With r2SCAN, we obtain for VOs (No. 221) a density of states at the Fermi energy of 0.76 per eV per atom.
Calculations on C16H14N4S2 (No. 7) with r²SCAN+rVV10 yield an average volume of carbon atoms by Bader partitioning of 9.9 Å3, an average volume of hydrogen atoms by Bader partitioning of 6.2 Å3, an average volume of nitrogen atoms by Bader partitioning of 16.6 Å3 and an average volume of sulfur atoms by Bader partitioning of 25.5 Å3.
With r²SCAN+rVV10, we obtain for NaBC6H3F5 (No. 4) an average volume of sodium atoms by Bader partitioning of 9.0 Å3, an average volume of boron atoms by Bader partitioning of 3.3 Å3, an average volume of carbon atoms by Bader partitioning of 8.8 Å3, an average volume of hydrogen atoms by Bader partitioning of 10.4 Å3 and an average volume of fluorine atoms by Bader partitioning of 15.0 Å3.
With r2SCAN, we obtain for InGa2Sn2 (No. 127) an average Bader charge of In of 0.19 e, an average Bader charge of Ga of -0.10 e and an average Bader charge of Sn of 0.00 e.
Calculations on Tl2MnIn2Cl6 (C2/m) with r²SCAN+U+rVV10 yield a Mn–Cl nearest-neighbor distance of 2.56 Å, an In–Cl nearest-neighbor distance of 2.96 Å and a Tl–Cl nearest-neighbor distance of 3.03 Å.
Calculations on NiInS2 (No. 9) with r2SCAN yield an average volume of nickel atoms by Bader partitioning of 13.6 Å3, an average volume of indium atoms by Bader partitioning of 19.2 Å3 and an average volume of sulfur atoms by Bader partitioning of 24.8 Å3.
With r2SCAN, we obtain for Zr2TaMn (P4mm) a bare Drude plasma energy of 4.25 eV, a smallest principal Drude plasma energy ħω_p of 3.66 eV, a lowest volume plasmon energy Ep of 18.24 eV, a localized surface plasmon resonance quality factor −ε1/ε2 at 633 nm of 0.00, a solar absorptivity of the opaque material of 38 % and a daylight transmittance of a 10 nm film of 17 %.
Calculations on Ti3Ru4Al (No. 47) with r2SCAN yield an average volume of titanium atoms by Bader partitioning of 9.0 Å3, an average volume of ruthenium atoms by Bader partitioning of 20.1 Å3 and an average volume of aluminum atoms by Bader partitioning of 5.8 Å3.
Calculations on Y4ZrRh5 (No. 123) with r2SCAN yield a 4d orbital population per Y atom (occupied states) of 2.0, a normalized first moment of the occupied Y 4d projected density of states about EF of -2.60 eV, a 4d orbital population per Zr atom (occupied states) of 2.8, a normalized first moment of the occupied Zr 4d projected density of states about EF of -3.11 eV, a 4d orbital population per Rh atom (occupied states) of 8.4 and a normalized first moment of the occupied Rh 4d projected density of states about EF of -2.66 eV.
Calculations on Tl2PdBr3Cl (No. 38) with r²SCAN+rVV10 yield a Pd–Cl nearest-neighbor distance of 2.33 Å, a Pd–Br nearest-neighbor distance of 2.44 Å and a Tl–Cl nearest-neighbor distance of 3.24 Å.
With r²SCAN+U, we obtain for Ca2PuRuO6 (No. 14) a net magnetic moment μ of 0.2 μB per atom.
With HSE06, we obtain for TlAsF4 (C2) a calculated Eg of 5.7 eV.